First-principles data

bare Rh(111), surface Rh atom (bonded to 9 Rh, and to Ti of the adsorbate; 0.1 Å above the adsorbate-free surface's top heavy atom) beside the adsorbed product of the step TiCl4 → TiCl3* + Cl*, coverage 1.01 per nm² by RPBE ΔSCF on r2SCAN+rVV10 geometries (remark: its lab check passed, but had no case like this; the product may have lower forms) => Rh 3d5/2 BE (vs. E<sub>F</sub>, one-point calibration to experiment) 307.09 eV, Rh 3d5/2 relative binding energy (substrate line set to zero) -0.13 eV